harmonic transition-state theory on rev-vdW-DF2 predicts that the surface reaction COOH_ads → CO_ads + OH_ads on RuAl(100), Al termination (remark: this method missed its lab check on barriers) has a log10(k1/s⁻¹), forward step, T = 200 °C of 7.1, a log10(k1/s⁻¹), forward step, T = 300 °C of 8.1, a log10(k1/s⁻¹), forward step, T = 400 °C of 8.8 and a log10 of the reverse rate constant in s⁻¹ at 300 °C, per site at unit coverages of 3.7.